According to PBE0-D3(BJ)//ωB97X-D3(BJ), the reactant complex (RC) for the abstraction SiH3N(CH3)2(g) + Cl(g) → SiH2N(CH3)2(g) + HCl(g) (spin multiplicity 2) (remark: not checked against measurements) has a H_rel (298 K, separated reactants as zero) of -96.4 kJ/mol.

At the PBE0-D3(BJ) level, the gas-phase reaction Sn(NHtBu)4 → Sn(NHtBu)3 + NHtBu (remark: not checked against measurements) shows a bond-breaking enthalpy at 298 K of 254.4 kJ/mol and an entropy of reaction at 298 K and 1 bar of 210 J/(mol K).

At the B2GP-PLYP-D3(BJ)//ωB97X-D3(BJ) level, F atom elimination from LaFCl2 upon gas-phase electron capture to leave the LaCl2⁻ anion (remark: not checked against measurements) shows a 0 K thermochemical limit for the reaction of 5.40 eV.

According to r2SCAN, V_O defect in a stack of m-ZrO2(010) sandwiched between TiN(001) electrodes, with added O at an areal density of 5.5 nm⁻² (in m-ZrO2, 4.4 Å from the outermost atomic plane of the electrode at interface 1, coordinated by 4 Zr, 9.2×10¹³ cm⁻²) (remark: one site in one model; only metastable here; only its sign was checked against measurements) has a ΔΦB,n (> 0 when the effective work function increases) of -0.24 eV.

At the r²SCAN+rVV10 level, a lone Pd ad-atom on Ta(110) (prior to any reaction with the substrate) (remark: this method missed its lab check) shows a binding energy relative to the free atom (positive = bound) of 5.46 eV.

According to HISS, F on O's site in amorphous In-Ga oxide (In:Ga = 2:1) (at an O site originally bonded to Ga at 1.87 Å, Ga at 1.89 Å, In at 2.41 Å, In at 2.47 Å) (remark: a learned potential made the glass; not checked against measurements; one site in one model) has an energy of reaction of ½F2 with the oxygen vacancy of charge 0 to give a filled site of charge +1 (Fermi level at the bottom of the conduction band, negative if energetically favourable) of -4.58 eV and an energy of reaction of ½F2 with the oxygen vacancy of charge +2 to give a filled site of charge +1 (Fermi level at the bottom of the conduction band, negative if energetically favourable) of -4.73 eV.

At the PBE0-D3(BJ)//ωB97X-D3(BJ) level, gaseous SiEtF (name: ethylfluorosilicon) (remark: not checked against measurements) shows a vertical ionisation energy (VIE) of 8.67 eV, an IP_ad of 8.35 eV, a vertical electron affinity EA_v of 0.43 eV and a first VDE of the corresponding monoanion of 0.70 eV.

At the r²SCAN+rVV10 on rescaled rev-vdW-DF2 geometries level, atomic oxygen incorporated interstitially just below the (111)-oriented Rh surface (1.8 O atoms/nm², lowest-energy site 2.15–4.3 Å below the surface) (remark: the same calculation in rev-vdW-DF2 missed its lab check on pure metals; the slab may have a lower magnetic state) shows an O incorporation energy referenced to gaseous H2O minus H2 (negative means exothermic) of 3.46 eV and a ΔE relative to on-surface O of 3.33 eV.